Q: What does DFT-PBEsol give for a neutral Si-site vacancy (8-fold site) in TiTaSiGe [#25] (periodic cell with 32 atoms)?
A: The density of electronic states g(E) within roughly 0.4 eV on either side of the Fermi level is 0.581 states/eV per atom.

Task: estimate the DFT-PBE result for a (0001) film of Ru (about 13 Å thick).
Answer: work function 5.13 eV

Task: estimate the DFT-PBEsol result for V substituting for Ti in cubic SrTiO3 [Pm-3m] (12.5% V).
Answer: a 3.886 Å, average bond length at the dopant site (6 nearest neighbors) 1.908 Å and ΔV_atom/V_atom -0.735 %

Q: What does HSE06@PBE give for a Se atom occupying a Te lattice site (3-fold site) in SnSb2S2Te2 [#160] (1 out of 8)?
A: The theoretical max. energy gap near E_F is 0.226 eV and the theoretical electronic gap between occupied and empty levels is 0.226 eV.

Q: What does SevenNet-l3i5 (machine-learned potential) give for the In2AlAs2Sb(100) surface [#44] (6.5 Å thick film)?
A: The E_surf is 0.44 J/m².

Q: What does GW (G₀W₀@PBE) give for ordered Al0.5In0.5GaO3 [#146]?
A: The theoretical bandgap is 4.01 eV.

Task: estimate the WC result for TiCoPtAl [Pmmm] (remark: doubtful: it includes the strain energy of another functional's geometry).
Answer: formation energy from the elements -0.68 eV per atom

Task: estimate the HSE06@PBE result for the (11-20) surface of Cd2PI [P3m1] (10.9 Å film).
Answer: theoretical minimum direct band gap 1.748 eV

Q: What does DFT-PBEsol give for ordered Hf1.5Zr1.5O [#150]?
A: The theoretical bandgap is 0.00 eV.

Task: estimate the PET-OMat-S (machine-learned potential) result for Ge substituting for B in BPS4 [I-4] (1 in 5).
Answer: ΔE_sub 0.71 eV

Task: estimate the DFT-PBE result for ordered Si0.5Ge0.5 [#45].
Answer: D_calc 4.181 g cm⁻³, average nearest-neighbour interatomic distance 2.397 Å, a 6.839 Å, lattice parameter b 6.841 Å, unit-cell parameter c 6.839 Å and average distance between Si and its 4 nearest neighbours 2.429 Å

Q: What does DFT-PBEsol give for C substituting for P in Ga3PAs2 [P3m1] (1 in 4)?
A: The theoretical max. energy gap near E_F is 0.569 eV and the theoretical electronic gap between occupied and empty levels is 0.000 eV.